According to AM05, TiAs [P-6m2] ((0001) plane strained biaxially by -2%) has a density of states within about 0.2 eV of the Fermi energy of 1.020 states/eV per atom, a mean magnitude of the group velocity on the Fermi surface of 2.392 10⁵ m/s, a spin polarisation of the electronic states near the Fermi level of -21.81 %, a highest spin magnetic moment among all atomic sites of 0.436 μB, a total energy per atom referenced to zero strain of 6.480 meV atom⁻¹ and a mean in-plane stress σ_∥ (positive = tensile) of -2.861 GPa.